Computed values

According to PBE+U, Fe4RbSbO7 [P63mc] has a maximum local spin moment of 3.740 Bohr magnetons.
According to GGA-PBE, CrFe3P2 [Pm] has a maximum local spin moment of 2.000 Bohr magnetons.